Computed values

- thorium nitride chloride (ThNCl) (space group P4/nmm, tetragonal): an independent-particle absorption spectrum (r2SCAN+D4, shifted to HSE06's gap) (remark: by direct transitions alone, 1.04 eV above the indirect gap) optical absorption edge taken at α = 1 μm⁻¹ 4.61 eV
- SrSeBr (space group P2$_{1}$/c, monoclinic), gap: HSE06, wavelength: 589, thickness: 500: r2SCAN with independent particles and HSE06's gap, where absorption reaches 1 per μm (remark: by direct transitions alone, 0.44 eV above the indirect gap) optical absorption edge taken at α = 1 μm⁻¹ 2.73 eV